DFT results

crystal, symmetry, method, bulk modulus [GPa]
Fe2TiO5 (ferric titanate), #9, r2SCAN+U, 202
Ti3 W1, #225, r2SCAN meta-GGA, 153
Ga1 Mn1 N2, #33, r2SCAN meta-GGA, 172
Sc1 Se3 Si1, #148, r2SCAN+rVV10, 32
As1 P2 Ru3 Ti3, #8, r2SCAN+rVV10, 224
Hf1 N3 Y2, #71, r2SCAN meta-GGA, 203
Cs2GeO3 (cesium metagermanate), #12, r2SCAN meta-GGA, 31
Al1 Ga3 Sb4, #121, r2SCAN+rVV10, 56
Bi2 Sb2 Sn1, #166, r2SCAN+rVV10, 57
Ga6ON5, P3m1, r2SCAN meta-GGA, 173
Al1 Nb1 O5 Sr1, #15, r2SCAN meta-GGA, 125
C5 S7 Sc12, #12, r2SCAN meta-GGA, 127
Mg1 Nd2 O6 Sn1, #14, r2SCAN meta-GGA, 157
B2 Nb1 Ta2, #65, r2SCAN meta-GGA, 263
RuRh3Al4, Im-3m, r2SCAN meta-GGA, 219
Ba7PbMn6O20, Cm, r2SCAN+U, 101